Formula & Symmetry & Theory & DMC cohesive energy [eV/atom] \\
\hline
chondrodite F$_2$Mg$_5$O$_8$Si$_2$ & - & diffusion Monte Carlo on cohesion (with LDA's fixed nodes) & 5.72 \\
B$_2$Ba$_3$Se$_6$ & R$\bar{3}$c & diffusion Monte Carlo on cohesion (with LDA's fixed nodes) & 4.45 \\
Si2OI6 & R-3 & diffusion Monte Carlo on cohesion (with LDA's fixed nodes) & 3.06 \\
AlC$_2$NaO$_6$ & R$\bar{3}$ & diffusion Monte Carlo on cohesion (with LDA's fixed nodes) & 5.76 \\
LiScSi & F$\bar{4}$3m & diffusion Monte Carlo on cohesion (with LDA's fixed nodes) & 3.66 \\
Ba$_2$BrLiO$_6$ & Fm$\bar{3}$m & diffusion Monte Carlo on cohesion (with LDA's fixed nodes) & 3.82 \\
α-LiNOSi & - & diffusion Monte Carlo on cohesion (with LDA's fixed nodes) & 5.57 \\
B$_4$Mg & Pnma & diffusion Monte Carlo on cohesion (with LDA's fixed nodes) & 5.29 \\